DFT results

| crystal | space group | method | lightness (L*) | colour parameter a* | CIELAB yellow-blue coordinate b* | C* |
|---|---|---|---|---|---|---|
| Y2In3Ge3 | Pmmm | r2SCAN | 86 | 1 | 1 | 1 |
| intermetallic MgRh₃ | Imm2 | r2SCAN | 87 | -1 | 1 | 1 |
| LaPdIn | P-62m | r2SCAN | 78 | 0.00 | 8 | 8 |
| PdAu₂Sn₂Sb₂ (palladium gold tin antimonide) | C2/m | r2SCAN | 87 | -1 | 0.00 | 1 |
| Hf4SiC2P | P-6m2 | r2SCAN | 78 | 4 | 6 | 8 |
| intermetallic CaAg₃Zn₂ | P6₃/mmc | r2SCAN | 91 | -5 | 4 | 7 |
| intermetallic Zr₂Zn₂In | P4/mbm | r2SCAN | 76 | 1 | 0.00 | 1 |
| intermetallic YZr | Cmcm | r2SCAN | 82 | -2 | 2 | 3 |